V_O containing one H in amorphous In_3Ga_1Zn_1O_x, -1 charge state, H coordinated to one Ga (1.66 Å) and two In (2.03, 2.37 Å), nearest O 2.18 Å from H by r2SCAN meta-GGA (remark: a learned potential made the glass; this method's wavenumbers just missed their lab check) → maximum harmonic vibrational wavenumber of H 1480 cm-1, Bader charge of H -0.49 e
TiN (titanium(III) nitride) (Fm-3m, cubic), fully relaxed (001)[100] shear deformation by r2SCAN meta-GGA → linear-elastic shear modulus 184 GPa